Simulation summary

1. monoclinic RbAuBr₃ [C2/m, No. 12]: revTPSS (remark: doubtful: it includes the strain energy of another functional's geometry) formation energy -0.90 eV/atom
2. trigonal VNbN₂ [P321, No. 150]: DFT (PBEsol) formation energy -1.25 eV/atom
3. RuRh2Ni [P3m1]: MACE-MPA-0 (machine-learned potential) formation energy 0.07 eV/atom
4. orthorhombic Nb₂CSi [Pmmn, No. 59]: PET-OMat-S (machine-learned potential) formation energy -0.32 eV/atom
5. monoclinic ScInN₂ [C2/m, No. 12]: DFT (LDA) formation energy -1.16 eV/atom
6. rhombohedral Ga₈P₅As₂Sb [R3m, No. 160]: PET-OMAD-S (machine-learned potential) formation energy -0.32 eV/atom
7. tetragonal CoPtSn₄ [P4/mmm, No. 123]: r2SCAN+rVV10 (remark: doubtful: it includes the strain energy of another functional's geometry) formation energy -0.26 eV/atom
8. trigonal Ga₂AlSb₃ [P3m1, No. 156]: r2SCAN+D3(BJ) formation energy -0.22 eV/atom
9. monoclinic Ni₄GeSi₃ [Pm, No. 6]: DFT (PBE) (remark: doubtful: it includes the strain energy of another functional's geometry) formation energy -0.44 eV/atom
10. YFeO3 [R3c]: revPBE (remark: doubtful: it includes the strain energy of another functional's geometry) formation energy -2.38 eV/atom
11. In4AlSbAs6 [C222]: PBE+rVV10L (remark: doubtful: it includes the strain energy of another functional's geometry) formation energy -0.10 eV/atom
12. cubic LiTi₂Se₄ [Fd3̄m, No. 227]: MACE-MPA-0 (machine-learned potential) formation energy -1.15 eV/atom
13. Rb2InGaSe4 [I-42m]: DFT (PBEsol) formation energy -0.90 eV/atom
14. orthorhombic SrSnO₃ (strontium stannate) [Imma, No. 74]: PBEsol+D3(BJ) formation energy -2.44 eV/atom
15. monoclinic In₅Al₂GaS₈ [C2, No. 5]: DFT (r2SCAN) formation energy -0.77 eV/atom
16. tetragonal YNi₂Si₂ [I4/mmm, No. 139]: PET-OMat-S (machine-learned potential) formation energy -0.86 eV/atom